Simulation summary

DFT-PBEsol run on Cs2TiBr5I in I4mm, (110) in-plane biaxial strain of -0.5% (remark: doubtful) finished: mean electronic relative permittivity = 4.513, long-wavelength refractive index (mean over directions) = 2.124
DFT-PBEsol run on Ag2GaBS4 in I-4 finished: mean electronic relative permittivity = 7.854, long-wavelength refractive index (mean over directions) = 2.803, birefringence (extraordinary less ordinary index) = -0.076
DFT-PBEsol run on GaAl4BAs6 in Cm, at the lattice parameters of GaAl4BP6 (remark: doubtful) finished: mean electronic relative permittivity = 10.52, long-wavelength refractive index (mean over directions) = 3.243
DFT-PBEsol run on CaO in F-43m finished: mean electronic relative permittivity = 3.338, long-wavelength refractive index (mean over directions) = 1.827, birefringence (extraordinary less ordinary index) = 0.000; vs lab value: CaO (Fm-3m): refractive index 1.838 (free lime in clinker); CaO (NaCl type, Fm-3m): electronic permittivity 3.28
DFT-PBEsol run on Rb4BeAs2 in R-3m, at the lattice parameters of Cs4BeAs2 (remark: doubtful) finished: mean electronic relative permittivity = 4.859, long-wavelength refractive index (mean over directions) = 2.204
r2SCAN+D4 run on Cd2SiS4 in I-42m, under uniaxial strain of +1% in the [100] direction finished: mean electronic relative permittivity = 4.849, long-wavelength refractive index (mean over directions) = 2.202
DFT-PBEsol run on zinc-blende ZnSe, under uniaxial strain of +3% in the [001] direction (remark: doubtful) finished: mean electronic relative permittivity = 7.484, long-wavelength refractive index (mean over directions) = 2.736; vs lab value: unstrained ZnSe (F-43m): refractive index 2.4 (mean value); unstrained ZnSe (cubic, F-43m): electronic permittivity 5.9
r2SCAN+D3(BJ)-ATM run on beta-CuCNS in P6_3mc, (10-10) in-plane biaxial strain of -1% finished: mean electronic relative permittivity = 4.607, long-wavelength refractive index (mean over directions) = 2.147
DFT (r2SCAN) run on KNaLiVSe4 in I-4 (remark: doubtful) finished: mean electronic relative permittivity = 5.262, long-wavelength refractive index (mean over directions) = 2.294
DFT-PBEsol run on SrTiIrGa in F-43m (remark: doubtful) finished: mean electronic relative permittivity = 34.40, long-wavelength refractive index (mean over directions) = 5.865
DFT-PBEsol run on CaB2Se4 in Cccm, at the lattice parameters of CaB2S4 (remark: doubtful) finished: mean electronic relative permittivity = 7.783, long-wavelength refractive index (mean over directions) = 2.790
DFT (r2SCAN) run on Cs2Mg2Au2Se3S in Cm finished: mean electronic relative permittivity = 4.572, long-wavelength refractive index (mean over directions) = 2.138
r2SCAN+D4 run on pyroxene-type BiGaO3, under uniaxial strain of +2.4% in the [001] direction finished: mean electronic relative permittivity = 4.749, long-wavelength refractive index (mean over directions) = 2.179
LDA+U run on Na3MoO3F3 in R3 finished: mean electronic relative permittivity = 2.563, long-wavelength refractive index (mean over directions) = 1.601, birefringence (extraordinary less ordinary index) = -0.093
DFT (r2SCAN) run on BaCa2SrNb2O9 in P-3m1 finished: mean electronic relative permittivity = 3.684, long-wavelength refractive index (mean over directions) = 1.919, birefringence (extraordinary less ordinary index) = -0.173
DFT-PBEsol run on Mg2Ge2As3P in C2 (remark: doubtful) finished: mean electronic relative permittivity = 11.53, long-wavelength refractive index (mean over directions) = 3.396
DFT (LDA) run on wurtzite BeO in P6_3mc, under uniaxial strain of +2% in the [1-100] direction finished: mean electronic relative permittivity = 3.119, long-wavelength refractive index (mean over directions) = 1.766; vs lab value: unstrained BeO (bromellite (wurtzite type), P63mc): refractive index 1.719 (at 589 nm); unstrained BeO (wurtzite, P63mc): electronic permittivity 2.95
DFT-PBEsol run on Na2InI3 in Immm (remark: doubtful: it relaxed to a cell whose proportions differ from the given one's by over 8%) finished: mean electronic relative permittivity = 4.910, long-wavelength refractive index (mean over directions) = 2.216
EV93 run on Cd2GeO4 in C2/m (remark: doubtful) finished: mean electronic relative permittivity = 5.151, long-wavelength refractive index (mean over directions) = 2.269
DFT (r2SCAN) run on Na2CdSnS4 in I-4 finished: mean electronic relative permittivity = 4.150, long-wavelength refractive index (mean over directions) = 2.037, birefringence (extraordinary less ordinary index) = 0.033
r2SCAN+D3(BJ)-ATM run on Be2CdZnO4 in P3m1 (remark: doubtful) finished: mean electronic relative permittivity = 4.387, long-wavelength refractive index (mean over directions) = 2.095
DFT-PBEsol run on Cs2K2OAt2 in I4/mmm (remark: doubtful) finished: mean electronic relative permittivity = 3.429, long-wavelength refractive index (mean over directions) = 1.852
DFT (r2SCAN) run on Na2BeGeSe2S2 in C2 finished: mean electronic relative permittivity = 4.826, long-wavelength refractive index (mean over directions) = 2.197
DFT-PBEsol run on La2GeTiO6 in R-3 (remark: doubtful) finished: mean electronic relative permittivity = 7.760, long-wavelength refractive index (mean over directions) = 2.786
DFT (r2SCAN) run on Ag2NaIrH6 in Fm-3m finished: mean electronic relative permittivity = 5.189, long-wavelength refractive index (mean over directions) = 2.278, birefringence (extraordinary less ordinary index) = 0.000
r2SCAN+D3(BJ)-ATM run on fergusonite LuNbO4 in C2/c, +2.4% uniaxial strain along [100] finished: mean electronic relative permittivity = 4.591, long-wavelength refractive index (mean over directions) = 2.143
DFT-PBEsol run on SrAg2Te2 in P-3m1 (remark: doubtful) finished: mean electronic relative permittivity = 9.747, long-wavelength refractive index (mean over directions) = 3.122
r2SCAN+D4 run on Ag2AlGaS3Te in P1 finished: mean electronic relative permittivity = 6.455, long-wavelength refractive index (mean over directions) = 2.541
SOGGA run on Al4Si4AsP3 in Cm (remark: doubtful) finished: mean electronic relative permittivity = 10.68, long-wavelength refractive index (mean over directions) = 3.268
DFT (r2SCAN) run on Cs3RbH4Se4 in P1 finished: mean electronic relative permittivity = 2.849, long-wavelength refractive index (mean over directions) = 1.688
DFT-PBEsol run on GaPOS3 in P1 finished: mean electronic relative permittivity = 4.995, long-wavelength refractive index (mean over directions) = 2.235
DFT-PBEsol run on Ca3La3AsP2S3 in Cm (remark: doubtful) finished: mean electronic relative permittivity = 9.698, long-wavelength refractive index (mean over directions) = 3.114